First-principles data

PET-OMAD-S (machine-learned potential) run on Cu3KSSe (P3m1) finished: bulk elastic modulus = 17 GPa
SevenNet-l3i5 (machine-learned potential) run on SnPtO4 (I41md) finished: bulk elastic modulus = 203 GPa
PET-OMAD-S (machine-learned potential) run on AgCaP (P6_3/mmc) finished: bulk elastic modulus = 66 GPa
PET-MAD-S 1.6 (machine-learned potential) run on Sn2ZrSc3 (P-4m2) finished: bulk elastic modulus = 71 GPa
GGA-PBEsol run on Co3MoSi4 (R3) finished: bulk elastic modulus = 212 GPa
GGA-PBEsol run on LaCaNS (R3m) finished: bulk elastic modulus = 86 GPa
GGA-PBEsol run on MgPbSn2Te4 (P2/m) finished: bulk elastic modulus = 47 GPa
PET-OMAD-S+D3(BJ) (machine-learned potential) run on CdAg2SiTe4 (I-42m) finished: bulk elastic modulus = 53 GPa
PET-OMAD-S (machine-learned potential) run on AlMgSr (P4/nmm) finished: bulk elastic modulus = 31 GPa
PET-OMat-S (machine-learned potential) run on ZnPtCoTa (I-4m2) finished: bulk elastic modulus = 205 GPa
PET-OMAD-S+D3(BJ) (machine-learned potential) run on AlCuI4 (I-4) finished: bulk elastic modulus = 18 GPa
GGA-PBEsol run on GaNb4Si (I422) finished: bulk elastic modulus = 193 GPa
GGA-PBEsol run on ZnPb3STe3 (R3m) finished: bulk elastic modulus = 52 GPa
PET-OMAD-S (machine-learned potential) run on AgLaSrS3 (C2/m) finished: bulk elastic modulus = 49 GPa
PET-OMat-S (machine-learned potential) run on Mg2NiAl3 (P63/mmc) finished: bulk elastic modulus = 79 GPa
GGA-PBEsol run on PdNbHf (P4/nmm) finished: bulk elastic modulus = 161 GPa